Simulation summary

Formula; Case; Method; Remark; abs(E_vac(top face) − E_vac(bottom face)) [eV]
unsupported (110) nanosheet comprising 6 cationic layers of t-Hf₀.₅Zr₀.₅O₂ (P42/nmc); indexed using lattice parameters 3.6, 3.6 and 5.2 Å, Hf planes alternating with Zr planes, 1 O-to-NH exchange(s) per 26 Å² on each of the two surfaces; PBEsol on r2SCAN+rVV10 geometries; "not checked against measurements; it may have no barrier to the lower form; sensitive to the arrangement of H; only metastable"; 0.01
slab model of the antipolar orthorhombic Pbca HfO₂ (100) surface (free-standing, 6 cation layers); indexing cell 10.0 Å × 5.2 Å × 5.0 Å, H₂O uptake of 2 per 26 Å² per side; r2SCAN on r2SCAN+rVV10 geometries; "not checked against measurements; sensitive to the arrangement of H"; 0.00
unsupported (110) nanosheet comprising 6 cationic layers of t-ZrO₂ (P42/nmc); indexing cell 3.6 Å × 3.6 Å × 5.2 Å, H₂O uptake of 1 per 26 Å² per side; PBEsol on r2SCAN+rVV10 geometries; "not checked against measurements; it may have no barrier to the lower form; sensitive to the arrangement of H; only metastable"; 0.08